We ran RPBE//rev-vdW-DF2 on CH3OH(ads) → CH3O(ads) + H(ads) on Ru(0001) with 1.3 nm⁻² of preadsorbed hexafluoroacetylacetonate (1.59 nm² cell, hfac: hexafluoroacetylacetonate) (remark: the barrier may be too high, as the path starts above the reactants' lowest state; any barrier to entering the layer is left out) and found that its E_TS relative to the gas-phase reactant is 0.72 eV.